Compound; Space group; Case; Method; Remark; Computed Eg [eV]; observed
Mg4Ni3Cu; C2/m; -; hybrid DFT (HSE06); -; 0.00; -
Ca3Tl4Al2; C2/m; -; DFT (PBEsol); -; 0.00; -
RuCo2; Immm; -; TM; -; 0.00; -
Mg2Zn3Se5; I-4m2; (100) surface plane, 4.1 Å thin film; hybrid DFT (HSE06); -; 3.57; -
RuFeIr4; Pmmm; -; DFT (r2SCAN); -; 0.00; -
RuPtNi2Al4; P4mm; (110) surface, 10.6 Å film; DFT (PBEsol); -; 0.00; -
Na2AlScTe4; P2/m; -; B3PW91; -; 0.96; -
Ru2CoAl3; P4/mmm; -; HISS; -; 0.00; -
Ca3SnSe4; P4/mmm; (110) surface plane, 5.9 Å thin film; HSE03; -; 2.13; -
TaAsO5; -; film with its surfaces parallel to the (100) planes, film thickness ~10 Å, plane indexed on the ordered lattice, Se replacing the outermost O atoms; DFT (r2SCAN); -; 1.05; -
Ru3Co2Cu; Amm2; -; hybrid DFT (HSE06); -; 0.00; -
cotunnite HfO2; -; -; r2SCAN+rVV10; -; 3.92; HfO2 (phase not stated): band gap 6.07 eV
CoCu2; P-6m2; (11-20) surface plane, 7.4 Å thin film; DFT (PBEsol); -; 0.00; -
FeF2; C2/m; (110) surface, 3.7 Å film; HISS; not the ground state; 2.21; -
FeRh2In; Fm-3m; (110) surface plane, 8.7 Å thin film; HSE12s; -; 0.00; -
FrKCl2; R-3m; (11-20) surface plane, 4.7 Å thin film; HLE16; -; 5.60; -
Y3Ag8; -; film with its surfaces parallel to the (001) planes, approximately 11 Å thick, {210} in cubic notation; HSE12s; -; 0.00; -
MoSi2-type Ti2Pd; I4/mmm; (101) surface plane, 5.9 Å thin film; r2SCAN+SOC; -; 0.00; -
Fe2PtPd; P4/mmm; (110) surface, 5.7 Å film; HISS; -; 0.00; -
Cd2ZnS3; P63mc; (10-10) surface, 6.9 Å film; HSE12; -; 3.06; -
Cd2HgSeTe2; Cmc21; (010) surface plane, 11.7 Å thin film; hybrid DFT (HSE06); -; 1.65; -
NbSn2; I4/mmm; (100) surface plane, 3.6 Å thin film; hybrid DFT (HSE06); -; 0.00; bulk NbSn2 (Fddd): band gap 0 eV (a metal, no gap)
Ba; -; film with its surfaces parallel to the (0001) planes, about 14 Å thick, with calcium in place of the outermost barium; hybrid DFT (HSE06); -; 0.00; -
Sr2CuO2Br; R-3m; (11-20) surface plane, 6.0 Å thin film; DFT (PBEsol); -; 1.33; -